- reactant complex of the gas-phase reaction HfCpCl3 + SiF(OSiH3)3 → HfCl3F + Si(OSiH3)3(cyclo[CHCHCHCHCH]), singlet; second reactant: a molecular model of a fluoride; surface modeled: silica: r2SCAN-D4//ωB97X-D3(BJ) (remark: not checked against measurements) enthalpy change from the free reactants at 298 K -27.0 kJ mol⁻¹
- the reactant complex of the gas-phase abstraction RhCl(PF3)2 + SiH3 → Rh(PF3)2 + SiH3Cl, doublet: ωB97M-V//ωB97X-D3(BJ) (remark: not checked against measurements) enthalpy change from the free reactants at 298 K -185.5 kJ mol⁻¹
- complexed product pair [SiF(OCH₃)₂(CH₂CH₂CH₃)···Si(OCH₃)(OSiH₃)₃] from the reaction of Si(OCH₃)₃(CH₂CH₂CH₃) with SiF(OSiH₃)₃ in the gas phase, singlet; second reactant: a molecular model of a fluoride; surface modeled: silica: ωB97M-V//ωB97X-D3(BJ) (remark: not checked against measurements) enthalpy change from the free reactants at 298 K -39.3 kJ mol⁻¹
- precursor complex in the gas-phase ligand metathesis of Si(OCH₃)₄ with BH₃ giving SiH(OCH₃)₃ and BH₂OCH₃, total electron spin 0: PW6B95-D3(BJ)//ωB97X-D3(BJ) (remark: not checked against measurements) enthalpy change from the free reactants at 298 K -80.7 kJ mol⁻¹
- intermediate of the gas-phase silylation Ir(acac)(CO)2 + SiH4 → Ir(SiH3)(CO)2 + Hacac, singlet, whose only reacting bonds are the old Ir-O and the new Ir-Si; Hacac: acetylacetone (enol), acac: acetylacetonate: r2SCAN-D4//ωB97X-D3(BJ) (remark: not checked against measurements) enthalpy change from the free reactants at 298 K -29.2 kJ mol⁻¹
- reactant complex of the gas-phase ligand exchange Al(CH3CH(CH3)O)(CH3)2 + AlH3 → AlH(CH3CH(CH3)O)(CH3) + AlH2(CH3), total electron spin 0: PW6B95-D3(BJ)//ωB97X-D3(BJ) (remark: not checked against measurements) enthalpy change from the free reactants at 298 K -194.8 kJ mol⁻¹
- gas-phase association complex of HfCl₄ and Si(OH)₂(OSiH₃)₂ preceding formation of Hf(OSi(OH)(OSiH₃)₂)Cl₃ with loss of HCl, singlet; second reactant: a molecular model of a geminal silanol; surface modeled: silica: r2SCAN-D4//ωB97X-D3(BJ) (remark: not checked against measurements) enthalpy change from the free reactants at 298 K -78.0 kJ mol⁻¹
- initial complex formed between WOCl₄ and CH₃OH in the gas phase before protolytic cleavage to WO(CH₃O)Cl₃ and HCl, total electron spin 0: PBE0-D3(BJ)//ωB97X-D3(BJ) (remark: not checked against measurements) enthalpy change from the free reactants at 298 K -67.2 kJ mol⁻¹
- reactant complex of the gas-phase protolysis Ir(MeCp)(cod) + HCl → Ir(cod)Cl + MeCpH, singlet; MeCpH: 1-methylcyclopentadiene, cod: 1,5-cyclooctadiene: ωB97M-V//ωB97X-D3(BJ) (remark: not checked against measurements) enthalpy change from the free reactants at 298 K -31.7 kJ mol⁻¹
- product complex of the gas-phase silylation Ru(dmpd)2 + SiH4 → Ru(SiH3)(dmpd) + Hdmpd, singlet; Hdmpd: 2,4-dimethyl-1,3-pentadiene, dmpd: 2,4-dimethylpentadienyl: ωB97M-V//ωB97X-D3(BJ) (remark: not checked against measurements) enthalpy change from the free reactants at 298 K -80.0 kJ mol⁻¹
- an intermediate of the gas-phase ligand exchange MoF5 + Al(CH3)3 → Mo(CH3)F4 + Al(CH3)2F, doublet, with both the old and the new bonds, off the path: PBE0-D3(BJ)//ωB97X-D3(BJ) (remark: not checked against measurements) enthalpy change from the free reactants at 298 K -135.7 kJ mol⁻¹
- reactant complex of the gas-phase abstraction Ta((CH3)3CN)(N(CH3)2)3 + H → Ta(CH3C(CH2)(CH3)N)(N(CH3)2)3 + H2, doublet state: PW6B95-D3(BJ)//ωB97X-D3(BJ) (remark: not checked against measurements) enthalpy change from the free reactants at 298 K -34.6 kJ mol⁻¹
- reactant complex of the gas-phase abstraction Cu(acac)2 + OH → Cu(CH3C(O)CHC(CH2)O)(acac) + H2O, triplet; acac: acetylacetonate: PBE0-D3(BJ)//ωB97X-D3(BJ) (remark: not checked against measurements) enthalpy change from the free reactants at 298 K -50.5 kJ mol⁻¹
- reactant complex of the gas-phase reaction Al(CH3CH(CH3)O)(CH3)2 + Si(OH)(OSiH3)3 → Al(OSi(OSiH3)3)(CH3CH(CH3)O)(CH3) + CH4, singlet; second reactant: a molecular model of a lone silanol; surface modeled: silica: PW6B95-D3(BJ)//ωB97X-D3(BJ) (remark: not checked against measurements) enthalpy change from the free reactants at 298 K -103.9 kJ mol⁻¹
- product complex (PC) for the ligand exchange Nb(CH₃O)₅(g) + AlH₃(g) → NbH(CH₃O)₄(g) + AlH₂(CH₃O)(g), total electron spin 0: r2SCAN-D4//ωB97X-D3(BJ) (remark: not checked against measurements) enthalpy change from the free reactants at 298 K -189.6 kJ mol⁻¹
- an intermediate of the gas-phase ligand exchange AlF3 + Al(C2H5)3 → Al(C2H5)F2 + Al(C2H5)2F, singlet, with both the old and the new bonds: PW6B95-D3(BJ)//ωB97X-D3(BJ) (remark: not checked against measurements) enthalpy change from the free reactants at 298 K -168.2 kJ mol⁻¹
- reactant complex of the gas-phase reaction Hf(CH3O)(MeCp)2(CH3) + HOSiH2OSiH2OH → Hf(OSiH2OSiH2OH)(MeCp)2(CH3) + CH3OH, singlet; second reactant: a molecular model of a pair of neighbouring silanols; surface modeled: silica: PBE0-D3(BJ)//ωB97X-D3(BJ) (remark: not checked against measurements) enthalpy change from the free reactants at 298 K -59.4 kJ mol⁻¹
- reactant complex of the gas-phase oxidative addition Ru(cod)(CO)2 + NH3 → RuH(NH2)(cod)(CO)2, singlet; cod: 1,5-cyclooctadiene: PBE0-D3(BJ)//ωB97X-D3(BJ) (remark: not checked against measurements) enthalpy change from the free reactants at 298 K -69.4 kJ mol⁻¹
- an intermediate of the gas-phase ligand exchange MoOCl4 + Al(CH3)3 → MoO(CH3)Cl3 + Al(CH3)2Cl, singlet, with both the old and the new bonds: PBE0-D3(BJ)//ωB97X-D3(BJ) (remark: not checked against measurements) enthalpy change from the free reactants at 298 K -44.1 kJ mol⁻¹
- initial complex formed between TaF₅ and H₂O₂ in the gas phase before protolytic cleavage to Ta(OOH)F₄ and HF, total electron spin 0: r2SCAN-D4//ωB97X-D3(BJ) (remark: not checked against measurements) enthalpy change from the free reactants at 298 K -81.5 kJ mol⁻¹
- the reactant complex of the gas-phase reaction HfI4 + C6H5OH → Hf(OC6H5)I3 + HI, singlet; second reactant: a molecular model of a phenolic hydroxyl; surface modeled: an oxidised carbon mask, or a resist: r2SCAN-D4//ωB97X-D3(BJ) (remark: not checked against measurements) enthalpy change from the free reactants at 298 K -44.3 kJ mol⁻¹
- product complex (PC) for the ligand exchange TiCl₄(g) + AlH(CH₃)₂(g) → TiHCl₃(g) + Al(CH₃)₂Cl(g), total electron spin 0: PW6B95-D3(BJ)//ωB97X-D3(BJ) (remark: not checked against measurements) enthalpy change from the free reactants at 298 K -83.6 kJ mol⁻¹
- gas-phase ligand-exchange intermediate (reactants CuI + Zn(C₂H₅)₂, products Cu(C₂H₅) + Zn(C₂H₅)I), singlet, containing both reactant and product bonds, off the reaction pathway: ωB97M-V//ωB97X-D3(BJ) (remark: not checked against measurements) enthalpy change from the free reactants at 298 K -111.5 kJ mol⁻¹
- intermediate of the gas-phase protolysis PtCl2(CO)2 + CH3CH(CH3)OH → Pt(CH3CH(CH3)O)Cl(CO)2 + HCl, singlet, of the bonds that change in the reaction only the original H-O and the new Pt-O are present: ωB97M-V//ωB97X-D3(BJ) (remark: not checked against measurements) enthalpy change from the free reactants at 298 K 60.3 kJ mol⁻¹